Simulation summary

ZnS in No. 156
functional: GW (G0W0@r2SCAN)
calculated minimum direct band gap: 3.434 eV
measured: ZnS (sphalerite, F-43m): band gap = 3.8 eV (p-type)

Ru3Te2 in No. 155
functional: DFT (PBEsol)
remark: without LO-TO splitting
highest phonon wavenumber at q = 0 (without LO–TO splitting): 217 cm⁻¹

Ta3Pd in Cmmm, at 8 GPa
functional: DFT (PBEsol)
bulk modulus B: 248 GPa

Co5Al7 in No. 38, +4.5% shear, axes [100] and [010]
functional: HSE06 hybrid DFT
remark: doubtful: the cells may be in different spin or electronic states, so their differences needn't come from the stated change
magnetic moment per atom: 0.5 Bohr magnetons per atom

HgIn2PbI3Cl in No. 1, ordered Cm structure with 42% unlike-atom pairs
functional: DFT (PBEsol)
volume: 33 Å³/atom

PdCoNiSi6 in No. 44
functional: DFT-LDA
electronic density of states near the Fermi level (within about 0.2 eV): 0.177 states/eV per atom

Ti4S4Se3Te in No. 156
functional: r2SCAN+D3(BJ)
ρ: 4.510 g/cm^3
average nearest-neighbor distance ⟨dNN⟩: 2.487 Å
lattice parameter along the a axis: 3.489 Å
unit-cell parameter c: 23.90 Å
mean bond length between the Ti site and its 6 nearest neighbours: 2.510 Å

KMnCl3 in No. 221, -1% equibiaxial strain in (111)
functional: evGW@r2SCAN
calculated band gap: 7.1 eV

Ti2FePd9 in No. 123, +3% shear, axes [001] and [100]
functional: EAM (force field)
E(ε) − E(0): 2.625 meV atom⁻¹
shear stress: 1.858 GPa

Cd2Hg4S3Se3 in Cm, -2.4% biaxial strain in the (100) plane
functional: HSE12
calculated band gap: 0.8 eV

NaTiPO5 in C2/c, on the lattice of NaZrPO5
functional: r2SCAN meta-GGA
calculated band gap: 2.8 eV

Pt2S3Te in P-1
functional: WC
electronic density of states near the Fermi level (within about 0.4 eV): 0.236 states/eV per atom

LuCuSn2 in No. 129
functional: DFT (PBEsol)
isotropic shear modulus μ (Hill approximation): 40.07 GPa
Young's modulus (Voigt–Reuss–Hill average): 102.8 GPa
single-crystal elastic constant C11: 135.7 GPa
single-crystal elastic constant C12: 61.08 GPa
single-crystal elastic constant C13: 50.45 GPa
single-crystal elastic constant C33: 117.1 GPa

AuSi4P2 in No. 12
functional: r2SCAN meta-GGA
formation energy per atom: 0.1 eV atom⁻¹

Zn2TiO4 in No. 95, -0.75% equibiaxial strain in (001)
functional: r2SCAN meta-GGA
remark: doubtful
hole conductivity effective mass (directional harmonic mean): 1.630 mₑ

TaGeNi12Ga2 in No. 139
functional: DFT (PBEsol)
formation energy per atom: -0.4 eV atom⁻¹

NbCrN in P4/nmm, +1% uniaxial strain along [110], other dimensions held
functional: r2SCAN+rVV10
electronic density of states near the Fermi level (within about 0.2 eV): 0.371 states/eV per atom

Hg7Cu in Fmmm
functional: r2SCAN meta-GGA
remark: without LO-TO splitting
highest phonon wavenumber at q = 0 (without LO–TO splitting): 139 cm⁻¹

Sc2S3 in No. 70, under uniaxial strain of +1.6% in the [001] direction
functional: DFT (PBEsol)
hole conductivity effective mass (directional harmonic mean): 0.465 mₑ
E(ε) − E(0): 1.727 meV atom⁻¹
tension-positive uniaxial stress: 1.675 GPa

Hf2MoTiO8 in C222
functional: PET-OMat-S (machine-learned potential)
lowest ω_opt(Γ) (< 0 if imaginary): 97.17 cm⁻¹

Mg2SnSiN4 in I-4
functional: MACE-MPA-0 (machine-learned potential)
formation energy per atom: -0.8 eV atom⁻¹

Zr3TaSe8 in No. 166
functional: rVV10
formation energy per atom: -1.1 eV atom⁻¹

NbCoCu4 in No. 216
functional: DFT (PBEsol)
formation energy per atom: 0.1 eV atom⁻¹

CdZn7S6Se2 in No. 156
functional: r2SCAN meta-GGA
calculated band gap: 1.9 eV